Calculated properties

HfTa2C3 (P-3m1), neutral missing tantalum atom, 24-atom supercell, referenced to the pure elements by GGA-PBEsol => formation energy 5.93 eV
ZrS2, neutral missing zirconium atom in a sheet, zirconium-rich, 36 atoms/cell by LDA => formation energy 7.25 eV